{"compound": "Cr3Fe2O8", "space_group": "P4_332", "method": "r²SCAN+U", "remark": "the magnetic order is undecided", "highest magnetic moment on any atom [Bohr magnetons]": 3.74, "net magnetization [T]": 0.17, "magnitude of the spin polarization at the Fermi level [%]": 100, "energy by which FM order is favored over the best competing order [meV per magnetic atom]": -119}
{"compound": "MnPdBi", "space_group": "F-43m", "method": "DFT (r2SCAN)", "highest magnetic moment on any atom [Bohr magnetons]": 4.28, "net magnetization [T]": 0.78, "magnitude of the spin polarization at the Fermi level [%]": 19, "energy by which FM order is favored over the best competing order [meV per magnetic atom]": 96}
{"compound": "Sr2CrRuO6", "space_group": "P63mc", "method": "DFT (r2SCAN)", "highest magnetic moment on any atom [Bohr magnetons]": 2.00, "net magnetization [T]": 0.00}
{"compound": "F5GdK2", "space_group": "Cmcm", "method": "r²SCAN+rVV10", "highest magnetic moment on any atom [Bohr magnetons]": 6.83, "net magnetization [T]": 0.00, "energy by which FM order is favored over the best competing order [meV per magnetic atom]": -1}